With r2SCAN + dilute-defect thermodynamics, we obtain for the Si_{Ti} defect in Ti5Si3 in P63/mcm (Ti site, Wyckoff position 4d) (remark: not checked against measurements) a low-temperature effective formation energy at exact stoichiometry of 3.53 eV. With PBEsol + dilute-defect thermodynamics, we obtain for Ir vacancy in IrAl in Pm-3m (remark: not checked against measurements; may not be converged with the cell's size; defects are too plentiful for the dilute model) a low-temperature effective formation energy at exact stoichiometry of 0.08 eV. Calculations on Al on Sc's site in Al2Sc in Fd-3m with PBEsol + dilute-defect thermodynamics (remark: not checked against measurements) yield a low-temperature effective formation energy at exact stoichiometry of 1.43 eV. With PBEsol + dilute-defect thermodynamics, we obtain for the Al_{Y} defect in Al3Y in P63/mmc (remark: not checked against measurements) a low-temperature effective formation energy at exact stoichiometry of 1.56 eV. With RPBE + dilute-defect thermodynamics, we obtain for the Ru_{i} defect in Ru2Al3 in I4/mmm (remark: not checked against measurements) a low-temperature effective formation energy at exact stoichiometry of 5.65 eV. Calculations on the Ta_{Al} defect in Al3Ta in I4/mmm (Al on 4d in the ideal crystal, tetragonal D0_22 polymorph) with PBEsol + dilute-defect thermodynamics (remark: not checked against measurements) yield a low-temperature effective formation energy at exact stoichiometry of 1.72 eV. With RPBE + dilute-defect thermodynamics, we obtain for the Al_{i} defect in Al2Y in Fd-3m (remark: not checked against measurements; a host atom left its site as it relaxed) a low-temperature effective formation energy at exact stoichiometry of 3.56 eV. Calculations on the Al_{Ti} defect in Al3Ti in I4/mmm (TiAl3 prototype, Pearson symbol tI8) with RPBE + dilute-defect thermodynamics (remark: not checked against measurements) yield a low-temperature effective formation energy at exact stoichiometry of 1.20 eV. With PBEsol + dilute-defect thermodynamics, we obtain for interstitial Al in PdAl in P213 (remark: not checked against measurements) a low-temperature effective formation energy at exact stoichiometry of 3.95 eV. Calculations on the Au_{Al} defect in AuAl in P21/m (Al 2e site, nearest neighbor Au at 2.61 Å, β = 92°) with RPBE + dilute-defect thermodynamics (remark: not checked against measurements) yield a low-temperature effective formation energy at exact stoichiometry of 1.02 eV. Calculations on the W_{Si} defect in W5Si3 in I4/mcm (the 8h Si site) with RPBE + dilute-defect thermodynamics (remark: not checked against measurements) yield a low-temperature effective formation energy at exact stoichiometry of 0.38 eV. With r2SCAN + dilute-defect thermodynamics, we obtain for the Al_{Pt} defect in PtAl in P213 (remark: not checked against measurements; may not be converged with the cell's size) a low-temperature effective formation energy at exact stoichiometry of 2.38 eV. With r2SCAN + dilute-defect thermodynamics, we obtain for the V_{Al} defect in HfAl in Cmcm (remark: not checked against measurements) a low-temperature effective formation energy at exact stoichiometry of 2.28 eV. With r2SCAN + dilute-defect thermodynamics, we obtain for the V_{Hf} defect in Al3Hf in I4/mmm (TiAl3 prototype, Pearson symbol tI8) (remark: not checked against measurements) a low-temperature effective formation energy at exact stoichiometry of 2.10 eV. With RPBE + dilute-defect thermodynamics, we obtain for the Rh_{i} defect in RhSi in Pnma (remark: not checked against measurements; may depend on the cell's size) a low-temperature effective formation energy at exact stoichiometry of 2.92 eV. With PBEsol + dilute-defect thermodynamics, we obtain for the V_{Ti} defect in TiSi2 in Fddd (cell axes in order of increasing length a, b, c) (remark: not checked against measurements) a low-temperature effective formation energy at exact stoichiometry of 2.48 eV. With RPBE + dilute-defect thermodynamics, we obtain for the Zr_{i} defect in Al3Zr in Pm-3m (remark: not checked against measurements) a low-temperature effective formation energy at exact stoichiometry of 3.27 eV. With r2SCAN + dilute-defect thermodynamics, we obtain for the V_{Ni} defect in Ni2Si in Pnma (4c nickel site, first neighbor a silicon atom 2.29 Å away) (remark: not checked against measurements) a low-temperature effective formation energy at exact stoichiometry of 0.89 eV. Calculations on off-center Si on Ta's site in TaSi2 in P6222 with PBEsol + dilute-defect thermodynamics (remark: not checked against measurements) yield a low-temperature effective formation energy at exact stoichiometry of 3.22 eV. With r2SCAN + dilute-defect thermodynamics, we obtain for the W_{Al} defect in Al5W in P6322 (6g Wyckoff site of Al) (remark: not checked against measurements) a low-temperature effective formation energy at exact stoichiometry of 2.09 eV. Calculations on the Al_{Os} defect in Os2Al3 in I4/mmm with RPBE + dilute-defect thermodynamics (remark: not checked against measurements) yield a low-temperature effective formation energy at exact stoichiometry of 1.29 eV. With RPBE + dilute-defect thermodynamics, we obtain for the V_{Mo} defect in Al8Mo3 in C2/m (Mo(4i), β = 101°) (remark: not checked against measurements) a low-temperature effective formation energy at exact stoichiometry of 1.80 eV. With PBEsol + dilute-defect thermodynamics, we obtain for interstitial Hf in HfSi2 in Cmcm (remark: not checked against measurements) a low-temperature effective formation energy at exact stoichiometry of 6.40 eV. Calculations on the V_{W} defect in WSi2 in I4/mmm with RPBE + dilute-defect thermodynamics (remark: not checked against measurements) yield a low-temperature effective formation energy at exact stoichiometry of 1.74 eV. Calculations on the Vac_{V} defect in VSi2 in P6222 with RPBE + dilute-defect thermodynamics (remark: not checked against measurements) yield a low-temperature effective formation energy at exact stoichiometry of 1.95 eV. Calculations on the Al_{Rh} defect in RhAl in Pm-3m with PBEsol + dilute-defect thermodynamics (remark: not checked against measurements) yield a low-temperature effective formation energy at exact stoichiometry of 3.10 eV. Calculations on interstitial Al in Cu3Al in Pmmn (with the a axis shorter than b) with RPBE + dilute-defect thermodynamics (remark: not checked against measurements; a host atom left its site as it relaxed; may not be converged with the cell's size; may depend on the cell's size) yield a low-temperature effective formation energy at exact stoichiometry of 3.19 eV. Calculations on the V_{Si} defect in Pd2Si in P-62m (silicon site at Wyckoff position 2c) with RPBE + dilute-defect thermodynamics (remark: not checked against measurements; the crystal distorts easily, so it may depend on the cell; a host atom left its site as it relaxed; may depend on the cell's size) yield a low-temperature effective formation energy at exact stoichiometry of 1.14 eV. Calculations on the Zr_{i} defect in ZrAl in Cmcm (forcing a single Al atom off its regular site) with RPBE + dilute-defect thermodynamics (remark: not checked against measurements; may depend on the cell's size) yield a low-temperature effective formation energy at exact stoichiometry of 3.36 eV. With r2SCAN + dilute-defect thermodynamics, we obtain for interstitial Nb in NbSi2 in P6222 (remark: not checked against measurements) a low-temperature effective formation energy at exact stoichiometry of 5.89 eV. Calculations on the Al_{Pt} defect in PtAl2 in Fm-3m with r2SCAN + dilute-defect thermodynamics (remark: not checked against measurements) yield a low-temperature effective formation energy at exact stoichiometry of 1.40 eV. With r2SCAN + dilute-defect thermodynamics, we obtain for the Si_{i} defect in NiSi2 in Fm-3m (forcing a single Ni atom off its regular site) (remark: not checked against measurements; the real crystal may never be dilute in its defects) a low-temperature effective formation energy at exact stoichiometry of 4.07 eV.